First-principles data

Crystal, Space group, Case, Functional, Remark, Result
LiGeNbO₅, "Pnma, orthorhombic", "[100] axis strained by -1.5%, remaining dimensions unchanged", GGA-PBE, -, average nearest-neighbor distance 1.808 Å; shortest bond length from O to its first coordination sphere 1.757 Å; longest O–neighbour distance in the first coordination sphere 1.903 Å
TaVO5, P21/m, +3.6% shear strain between [100] and [010], PBE+D3(BJ), "doubtful: the cells may differ in a second way, such as a distortion that only some of them made, so their differences needn't come from the stated change", average nearest-neighbor distance 1.784 Å; longest O–neighbour distance in the first coordination sphere 2.120 Å
PbZrO₃, "P4mm, tetragonal", lattice parameters set to PbVO₃ values, rev-vdW-DF2, -, average nearest-neighbor distance 2.077 Å; average distance from the Zr site to its first coordination shell 1.950 Å
RbW₂O₆, "Fd3̄m, cubic", "+1.6% (001) biaxial strain, out-of-plane dimension fixed", DFT-LDA, -, average nearest-neighbor distance 2.072 Å; shortest bond length from O to its first coordination sphere 1.924 Å; longest O–neighbour distance in the first coordination sphere 1.937 Å
NaLiAl₂Se₄, "P4/mmm, tetragonal", lattice parameters set to NaLiSc₂Se₄ values, GGA-PBE, -, average nearest-neighbor distance 2.695 Å; average nearest-neighbor distance at the 6-coordinate Al site 2.770 Å
HfTiSe₂Te₂, -, "freestanding sheet, strained -2% along both in-plane axes", GGA-PBE, -, average nearest-neighbor distance 2.657 Å; distance between the outermost atomic planes 3.426 Å; shortest bond length from Se to its first coordination sphere 2.564 Å; longest Se–neighbour distance in the first coordination sphere 2.631 Å
Si2GeSn, Cm, "+1% uniaxial strain along [100], other dimensions held", GGA-PBEsol, -, average nearest-neighbor distance 2.440 Å; shortest bond length from Si to its first coordination sphere 2.339 Å; longest Si–neighbour distance in the first coordination sphere 2.606 Å
Hf3Zr2S5Te5, P3m1, "+1.5% biaxial strain in the (0001) plane, other dimensions held", r²SCAN+D3(BJ), -, average nearest-neighbor distance 2.694 Å; shortest bond length from Te to its first coordination sphere 2.856 Å; longest Te–neighbour distance in the first coordination sphere 2.917 Å
Ge₂CO₆, "C222, orthorhombic", lattice parameters set to Si₂CO₆ values, GGA-PBE, -, average nearest-neighbor distance 1.507 Å; average nearest-neighbor distance at the 4-coordinate Ge site 1.697 Å
ScPt₃, "Pm3̄m, cubic", lattice parameters set to GdPt₃ values, GGA-PBEsol, -, average nearest-neighbor distance 2.885 Å; average nearest-neighbor distance at the 12-coordinate Sc site 2.885 Å
YScInN₃, "Imm2, orthorhombic", lattice parameters set to YScGaN₃ values, GGA-PBEsol, -, average nearest-neighbor distance 2.215 Å; average nearest-neighbor distance at the 6-coordinate In site 2.295 Å
SnSi₂Ge₃, "I4̄m2, tetragonal", strained +2.4% in shear between [100] and [001], GGA-PBE, -, average nearest-neighbor distance 2.476 Å; shortest bond length from Ge to its first coordination sphere 2.443 Å; longest Ge–neighbour distance in the first coordination sphere 2.639 Å
LiDyPd₄, "F4̄3m, cubic", "-2.25% (001) biaxial strain, out-of-plane dimension fixed", GGA-PBEsol, -, average nearest-neighbor distance 2.714 Å; shortest bond length from Pd to its first coordination sphere 2.560 Å; longest Pd–neighbour distance in the first coordination sphere 2.605 Å
InSbTe₃, -, "freestanding sheet, strained -2% along both in-plane axes", GGA-PBEsol, -, average nearest-neighbor distance 2.942 Å; distance between the outermost atomic planes 7.220 Å; shortest bond length from Sb to its first coordination sphere 2.962 Å; longest Sb–neighbour distance in the first coordination sphere 3.120 Å
Zr₂GeSiO₈, "I4̄, tetragonal", "[110] axis strained by +2.4%, remaining dimensions unchanged", GGA-PBE, -, average nearest-neighbor distance 1.810 Å; shortest bond length from O to its first coordination sphere 1.679 Å; longest O–neighbour distance in the first coordination sphere 1.802 Å
TiCo₆Ge₃Si₃, "P3m1, trigonal", "-3% (0001) biaxial strain, out-of-plane dimension fixed", GGA-PBE, -, average nearest-neighbor distance 2.371 Å; shortest bond length from Si to its first coordination sphere 2.328 Å; longest Si–neighbour distance in the first coordination sphere 2.519 Å
Cd₂SSe, "Cm, monoclinic", strained +4.5% in shear between [100] and [010], r2SCAN meta-GGA, -, average nearest-neighbor distance 2.584 Å; shortest bond length from S to its first coordination sphere 2.554 Å; longest S–neighbour distance in the first coordination sphere 2.584 Å
VW₃MoC₄N, "Cm, monoclinic", "[100] axis strained by +2.25%, remaining dimensions unchanged", r2SCAN meta-GGA, -, average nearest-neighbor distance 2.172 Å; shortest bond length from Mo to its first coordination sphere 2.178 Å; longest Mo–neighbour distance in the first coordination sphere 2.233 Å
Al₄NPAs₂, "R3m, rhombohedral", lattice parameters set to Ga₄NPAs₂ values, GGA-PBE, -, average nearest-neighbor distance 2.257 Å; average distance from the Al site to its first coordination shell 2.338 Å
In2GaAlO6, P-6m2, +1.5% shear strain between [0001] and [11-20], GGA-PBE, -, average nearest-neighbor distance 1.983 Å; shortest bond length from Al to its first coordination sphere 1.888 Å; longest Al–neighbour distance in the first coordination sphere 1.922 Å
InGaAl₂O₆, "Cm, monoclinic", "[100] axis strained by +1%, remaining dimensions unchanged", GGA-PBE, -, average nearest-neighbor distance 1.854 Å; shortest bond length from O to its first coordination sphere 1.750 Å; longest O–neighbour distance in the first coordination sphere 1.990 Å
Si₂CGe, "Cm, monoclinic", "-3.6% (010) biaxial strain, out-of-plane dimension fixed", GGA-PBE, -, average nearest-neighbor distance 1.992 Å; shortest bond length from C to its first coordination sphere 1.872 Å; longest C–neighbour distance in the first coordination sphere 1.977 Å
cubic double perovskite Ba₂YNbO₆, -, "[111] axis strained by -4.5%, remaining dimensions unchanged", GGA-PBEsol, -, average nearest-neighbor distance 2.163 Å; shortest bond length from O to its first coordination sphere 1.966 Å; longest O–neighbour distance in the first coordination sphere 2.177 Å
PbSiC2, P3m1, on the lattice of SnSiC2, GGA-PBE, -, average nearest-neighbor distance 1.981 Å; average nearest-neighbor distance at the 4-coordinate Pb site 2.159 Å
ScTaO₄, "I4₁/a, tetragonal", strained +1.12% in shear between [110] and [001], r2SCAN meta-GGA, -, average nearest-neighbor distance 1.941 Å; shortest bond length from O to its first coordination sphere 1.896 Å; longest O–neighbour distance in the first coordination sphere 1.898 Å
Au2Ni3Sn2, Cm, "-2.4% uniaxial strain along [010], other dimensions held", GGA-PBE, -, average nearest-neighbor distance 2.533 Å; shortest bond length from Ni to its first coordination sphere 2.447 Å; longest Ni–neighbour distance in the first coordination sphere 2.778 Å
Sn₂STe, "P4/mmm, tetragonal", lattice parameters set to Pb₂STe values, GGA-PBE, -, average nearest-neighbor distance 3.157 Å; average nearest-neighbor distance at the 6-coordinate Sn site 3.162 Å
Co₄Al₃Fe, "P4/mmm, tetragonal", "+3% (100) biaxial strain, out-of-plane dimension fixed", GGA-PBE, -, average nearest-neighbor distance 2.512 Å; shortest bond length from Co to its first coordination sphere 2.498 Å; longest Co–neighbour distance in the first coordination sphere 2.980 Å
GeSi2N4, Imma, +1.12% shear strain between [010] and [001], GGA-PBEsol, -, average nearest-neighbor distance 1.827 Å; shortest bond length from Ge to its first coordination sphere 1.957 Å; longest Ge–neighbour distance in the first coordination sphere 1.980 Å
K₃Ca₂SbO₆, "Fddd, orthorhombic", strained +2.25% in shear between [001] and [010], GGA-PBEsol, -, average nearest-neighbor distance 2.240 Å; shortest bond length from K to its first coordination sphere 2.590 Å; longest K–neighbour distance in the first coordination sphere 2.851 Å
PdF2, P42/mnm, on the lattice of NiF2, GGA-PBEsol, -, average nearest-neighbor distance 1.932 Å; average nearest-neighbor distance at the 6-coordinate Pd site 2.001 Å
sinoite (Si₂N₂O), -, "-3% (010) biaxial strain, out-of-plane dimension fixed", GGA-PBEsol, -, average nearest-neighbor distance 1.655 Å; shortest bond length from Si to its first coordination sphere 1.621 Å; longest Si–neighbour distance in the first coordination sphere 1.720 Å